* vacancy-mediated diffusion of substitutional W paired with a vacancy on the Rh sublattice along the Σ3 (112)[1-10] symmetric tilt boundary of CsCl-type RhAl: RPBE (remark: not checked against measurements) segregation energy from the same defect in bulk RhAl (negative if bound) -0.65 eV